crystal; system; theory; remark; result
the reaction Cu(acac)2* → Cu(acac)* + acac* on Al-terminated θ-CuAl2(001) precovered with 15.9 Al per nm²; 1.83 nm² cell, acac: acetylacetonate; harmonic transition-state theory on rev-vdW-DF2; "this method missed its lab check on clean surfaces' barriers; the saddle is mainly another motion than the bond's breaking; may be too fast, as any rise to the separated fragments isn't counted"; log10 of the reaction probability per collision from the gas (300 °C) 0.0
RhCl(PF3)2(a) → RhCl(PF3)(a) + PF3(a) on chlorine-precovered rhodium (111) at 6.4 Cl nm⁻²; slab area 1.57 × 10⁻¹⁴ cm² per cell; harmonic transition-state theory on r²SCAN+rVV10//rev-vdW-DF2; "the same calculation in rev-vdW-DF2 missed its lab check on clean surfaces' barriers; the saddle has no imaginary mode on a rigid slab; any barrier to entering the layer is left out; the saddle is mainly another motion than the bond's breaking; the slab's lower magnetic state isn't used; may be too fast, as any rise to the separated fragments isn't counted"; log10 of the reaction probability per collision from the gas (300 °C, if the layer doesn't block it) -0.1
H abstraction from N2H4* to give NH2NH* and H* on Mo(110) bearing 1.1 PhEt per nm²; 1.75 nm² cell, PhEt: ethylbenzene; harmonic transition-state theory on RPBE//rev-vdW-DF2; any barrier to entering the layer is left out; log10 of the reaction probability per collision from the gas (300 °C, if the layer doesn't block it) -2.6
decomposition of chemisorbed or physisorbed AlFI2 to surface-bound AlFI and I on Al/Rh-terminated RhAl(110); -; harmonic transition-state theory on RPBE//rev-vdW-DF2; -; log10 of the reaction probability per collision from the gas (300 °C) 0.0